Calculated properties

Calculations on Au on Si's site in ZrSi2 in Cmcm (the lowest of the inequivalent sites, rich limits set by the pure elements or spontaneous vacancies, ignoring other compounds) with optB86b-vdW on r2SCAN geometries (remark: not checked against measurements) yield a solution energy (Zr-rich, Au from bulk Au) of -1.11 eV and a solution energy (Si-rich, Au from bulk Au) of -0.11 eV.

With HSE06 on r2SCAN+rVV10 geometries, we obtain for a free-standing (011) film of 4 cation layers cut from polar orthorhombic (Pca21) Hf0.5Zr0.5O2 (polar axis c, Hf and Zr in alternate planes, with 3 H2O taken up on each face and 1 × (H⁺ taken off on the positive face and H⁺ added on the negative face) per 37 Å² cell) (remark: not checked against measurements; some molecules are loosely bound and turn easily; sensitive to the arrangement of H; the k-mesh can miss a band edge) an electron affinity (polarization's negative face) of 1.56 eV.

Calculations on a Cl atom (bonded to W; one of 2 alike) of intact adsorbed WCl5 on Ru(0001) surface with a 1/4 ML p(2×2) oxygen adlayer in hcp hollow sites (coverage 0.99 per nm²) with RPBE ΔSCF on r2SCAN+rVV10 geometries (remark: not checked against measurements) yield a core-level Cl 2p3/2 binding-energy shift (relative to Cl bonded to H in gaseous HCl, after adding the adsorbate-free surface's work function) of -4.79 eV.

With GGA-PBEsol, we obtain for a perovskite (BaZrO3)_8 cell with Ga occupying 1 and Ta occupying 1 of the Zr positions (lowest arrangement found, stress-free, space group P4/m, pseudocubic axes a ≤ b ≤ c, single domain at 0 K and fixed strain) (remark: the same calculation in r2SCAN+rVV10 missed its lab check) a mean static permittivity of 52.4, a static permittivity along a of 51.3, a static permittivity along b of 51.3 and a static permittivity along c of 54.8.

With r²SCAN, we obtain for a Ga atom (bonded to 4 O; 3.78 Å from the defect) at interstitial H (charge -1; as H on metal; nearest metals Zn at 1.6 Å, Ga at 1.9 Å, Ga at 2.7 Å, Zn at 2.7 Å and Zn at 3.6 Å) in amorphous In-Ga-Zn oxide (In:Ga:Zn = 1:3:2) (remark: such values missed their lab check; a learned potential made the glass; usually not the lowest form at this charge) a quadrupole coupling C_Q of ⁷¹Ga of 6.7 MHz and a field-gradient asymmetry η of 0.85.

Calculations on MoO2 adsorbed on Si-terminated Mo3Si(110) precovered with 11.8 O per nm² (1.35 nm² cell) with rev-vdW-DF2 (remark: the surface itself rearranges; the layer rearranges into a higher form than its reference, and a lower one may exist; the layer has a lower arrangement that the search missed) yield a shortest bond from adsorbate Mo to surface Si of 2.42 Å, a shortest bond from adsorbate Mo to surface Mo of 2.80 Å, a shortest bond from adsorbate O to surface Si of 1.67 Å and a longest Mo-O bond length within the adsorbate of 1.88 Å.

With ωB97M-V//ωB97X-D3(BJ), we obtain for the product complex of the gas-phase abstraction VCl4 + SiCl3 → VCl3 + SiCl4 (triplet) (remark: not checked against measurements) an enthalpy at 298 K relative to the separated reactants of -253.4 kJ/mol.

With HSE06 on r2SCAN geometries, we obtain for a Zn atom (bonded to 5 O; to 4 O without the defect; 2.55 Å from the defect) at interstitial H (charge +1; as a hydroxyl; nearest metals Ga at 2.4 Å, Zn at 2.5 Å, Zn at 2.5 Å, Ga at 2.6 Å and Ga at 2.8 Å) in amorphous Ga-Zn oxide (Ga:Zn = 5:1) (remark: such values missed their lab check; a learned potential made the glass) a quadrupole coupling C_Q of ⁶⁷Zn of -26.4 MHz.

With r2SCAN+rVV10, we obtain for the reaction Al-N + NH3 → Al-NH2 + H-N of one molecule with one Al-N bond in amorphous Al3O3N (at one 1.92 Å bond picked as typical, with the attacked Al bonded to 2 O and 2 N, and the leaving N to 4 Al at angles of 100°, 101° and 113° to the bond) (remark: not checked against measurements; a learned potential made the glass; other bonds change too; the search is unsure in glasses with a metal; includes a lasting rearrangement of the glass) an energy of the molecule beside the bond before it reacts (relative to the free gas and the empty glass) of 1.48 eV.

With HISS + one-dimensional multiphonon theory with HSE06 coupling, we obtain for Au on Si's site next to S on Si's site in diamond cubic Si in Fd-3m (net spin 2 μB at charge +1 and 1 μB at charge 0) (remark: the spin is unsure; from an extrapolated curve; other routes probably dominate; depends on where the coupling is taken; such values missed their lab check badly, and real capture can be far faster) a direct multiphonon capture cross-section at 300 K (electron capture at charge +1) of 9.6e-23 cm².

With PBEsol on HSE06 geometries, we obtain for a nearest-neighbor Ga_Mg–N_O pair in MgO (magnesium oxide) (charge -1, spin 1/2, about C4v symmetry, nucleus: Mg with 6 O at 1.97 to 2.12 Å, 4.46 Å from the atom with the most spin) (remark: this charge is never the stable one; the isotropic part lacks core polarization) an isotropic ²⁵Mg hyperfine coupling a of -11.7 MHz and an axial ²⁵Mg hyperfine coupling b (A∥ = a + 2b) of -0.34 MHz.

Calculations on the transition state for the gas-phase ligand-exchange reaction NbBr5 + SiCl4 → NbBr4Cl + SiBrCl3 (singlet path) with ωB97X-D3(BJ) yield a magnitude of the imaginary frequency of 69 cm-1 and a total Hirshfeld charge on the first reactant's atoms of 0.11 e.